Formula	Symmetry	System	Theory	Remark	Anisotropic component (A∥ − A<sub>iso</sub>)/2 of the ⁹¹Zr hyperfine tensor [MHz]
monoclinic ZrO2	P21/c	Ca on Zr's site next to interstitial H, charge 0, spin 1/2, about C1 symmetry, nucleus: Zr with 7 O at 2.05 to 2.32 Å, 2.14 Å from the atom with the most spin	HSE	this charge is never the stable one; the isotropic part lacks core polarization	0.47